Computed values

compound  space group  case  theory  calculated energy gap [eV]
orthorhombic Co$_{4}$PtFe  #25  -  optB88-vdW  0.00
tetragonal Pd$_{2}$Pt$_{3}$Ni$_{2}$  #107  at the lattice parameters of Co$_{2}$Pt$_{3}$Ni$_{2}$  HSE06  0.00
monoclinic ZrVS$_{3}$Se  #6  uniaxial [010] strain of +0.75%  PBEsol+DMFT  0.00
monoclinic TaPtS$_{4}$  #10  -  rVV10  0.00